Simulation summary

With optB88-vdW//rev-vdW-DF2, we obtain for AlBr adsorbed on Mo(321) (remark: the same calculation in rev-vdW-DF2 missed its lab check on binding energies; some starts fell apart, so it may be short-lived) a harmonic Gibbs free energy of adsorption at 10 Pa and 200 °C of -2.43 eV, a harmonic Gibbs free energy of adsorption at 10 Pa and 300 °C of -2.19 eV and a harmonic Gibbs free energy of adsorption at 10 Pa and 400 °C of -1.94 eV. With rev-vdW-DF2, we obtain for RuCp2 adsorbed on Ru(0001) (remark: this method missed its lab check on binding energies) a harmonic Gibbs free energy of adsorption at 10 Pa and 200 °C of 0.03 eV, a harmonic Gibbs free energy of adsorption at 10 Pa and 300 °C of 0.27 eV and a harmonic Gibbs free energy of adsorption at 10 Pa and 400 °C of 0.51 eV. Calculations on cyclo-CH(CH2CH3)CH2CH2CH2CH2_ads at the Ir(111) surface with r²SCAN+rVV10//rev-vdW-DF2 (remark: the same calculation in rev-vdW-DF2 missed its lab check on binding energies) yield a harmonic Gibbs free energy of adsorption at 10 Pa and 200 °C of 0.11 eV, a harmonic Gibbs free energy of adsorption at 10 Pa and 300 °C of 0.38 eV and a harmonic Gibbs free energy of adsorption at 10 Pa and 400 °C of 0.64 eV. Calculations on H2O adsorbed on Rh(211) with optB88-vdW//rev-vdW-DF2 (remark: the same calculation in rev-vdW-DF2 missed its lab check on binding energies) yield a harmonic Gibbs free energy of adsorption at 10 Pa and 200 °C of 0.38 eV, a harmonic Gibbs free energy of adsorption at 10 Pa and 300 °C of 0.58 eV and a harmonic Gibbs free energy of adsorption at 10 Pa and 400 °C of 0.77 eV.